* PdCrCl6 (C2/m, #12): r²SCAN+U+rVV10 average volume per atom 23 Å3/atom
* Ti3InC2 MAX phase: r2SCAN average volume per atom 13 Å3/atom